First-principles data

| Crystal | Space group | System | Theory | Remark | Result |
|---|---|---|---|---|---|
| TiZrSi$_{2}$ | Pmc2$_{1}$, #26 | $\mathrm{Ti_{Zr}}^{×}$ center, 32-atom cell | DFT-PBEsol | - | N(E) within ~0.4 eV of E$_{F}$ 0.384 states/eV per atom |
| (100) θ-CuAl$_{2}$ surface | - | 12.0 Å film | DFT-PBEsol | - | N(E) within ~0.2 eV of E$_{F}$ 0.378 states/eV per atom |
| CsCl-type CoTi | - | - | EAM (force field) | - | volume 14 Å³ per atom |
| (11-20) ilmenite-type zinc metagermanate surface | R-3, #148 | 10.0 Å film | DFT (r2SCAN) | doubtful: the cells may differ in a second way, such as a distortion that only some of them made, so their differences needn't come from the stated change | calculated minimum vertical band gap 2.470 eV |
| AlGaSc$_{2}$N$_{4}$ | I-4, #82 | $\mathrm{Pb_{Sc}}$ center (site 2 of 2), 25% Pb | HSE03 | - | calculated largest gap near E$_{F}$ 1.842 eV; calculated energy of the lowest unoccupied state relative to the highest occupied state 0.000 eV |
| MoSTe | P6$_{3}$mc, #186 | two-dimensional structure, 2 layers | PBE+D3(BJ) | doubtful | electron work function 3.3 eV |
| MoSSe | P6$_{3}$mc, #186 | two-dimensional structure, 2 layers | PBE+D3(BJ) | - | average nearest-neighbour interatomic distance 2.446 Å; thickness excluding van der Waals radii 9.461 Å; mean layer spacing 6.217 Å |
| rock-salt CdS | Fm-3m | (001) surface, 5.4 Å film | DFT-PBEsol | - | surface energy σ 0.3 J/m^2 |
| (100) Al$_{2}$NiPt surface | Pmn2$_{1}$, #31 | 8.3 Å film | PBE+rVV10L | - | N(E) within ~0.2 eV of E$_{F}$ 0.453 states/eV per atom |
| CdMgSe$_{2}$ | P3m1, #156 | $\mathrm{H_{i}}^{×}$ center, 36-atom cell | DFT (r2SCAN) | - | maximum change in position of a host atom 0.622 Å |
| InSc$_{2}$Y$_{9}$N$_{12}$ | C2/m, #12 | - | PET-OMAD-S (machine-learned potential) | - | volume 14 Å³ per atom |
| WTaC | P3m1, #156 | $\mathrm{Si_{C}}$ center, 1 in 9 | DFT-PBE | - | N(E) within ~0.4 eV of E$_{F}$ 0.359 states/eV per atom |
| BiSbSe$_{3}$ | - | two-dimensional structure | DFT-PBE | - | ionization potential (IP) 5.7 eV |
| tetragonal FeTe | P4/nmm | sheet, 1 layer | DFT (LDA) | - | magnetic moment per atom 0.9 Bohr magnetons per atom |
| MoWS$_{2}$Se$_{2}$ | P-6m2, #187 | - | rev-vdW-DF2 | - | volume 19 Å³ per atom |
| WMoO5 | Amm2 | (010) surface, 5.6 Å film | DFT (r2SCAN) | - | N(E) within ~0.2 eV of E$_{F}$ 0.262 states/eV per atom |
| ReMoS$_{2}$Te$_{2}$ | Cm, #8 | two-dimensional structure, 2 layers | PBE+rVV10L | - | N(E) within ~0.2 eV of E$_{F}$ 0.429 states/eV per atom |
| (001) β-manganese dioxide surface | P4$_{2}$/mnm, #136 | 4.3 Å film | DFT-PBE | not the ground state | N(E) within ~0.2 eV of E$_{F}$ 0.744 states/eV per atom; maximum local spin moment 2.576 μ_B |
| (001) Ge$_{2}$Si$_{3}$ surface | C2/m, #12 | 16.0 Å film, hydrogen-capped | DFT (LDA) | doubtful: it includes the strain energy of another functional's geometry | excess energy per unit surface area vs. the bulk and free H$_{2}$ molecules 0.261 J/m^2 |
| rhombohedral bismuth | - | - | DFT (r2SCAN) | doubtful | N(E) within ~0.4 eV of E$_{F}$ 0.141 states/eV per atom |
| ScCsBr$_{2}$Cl | Cmmm, #65 | under +2.25% of biaxial strain in the (110) plane | DFT-PBEsol | - | cell length a 7.447 Å; unit-cell parameter b 7.752 Å; c 5.165 Å |
| (010) GaInSb$_{2}$ surface | Cm, #8 | 5.7 Å film | DFT-PBEsol | - | electron work function 4.4 eV |
| SnTiS$_{3}$Se | P3m1, #156 | $\mathrm{P_{Se}}$ center, 1 in 4 | MACE-MPA-0 (machine-learned potential) | doubtful: it includes the strain energy of another functional's geometry | substitution energy 1.7 eV |
| HfCoNiSi2 | I-4m2 | (100) surface, 7.5 Å film | DFT-PBE | - | average nearest-neighbour interatomic distance 2.321 Å; distance between the top and bottom atomic planes of the slab 6.021 Å; shortest interatomic distance 2.203 Å |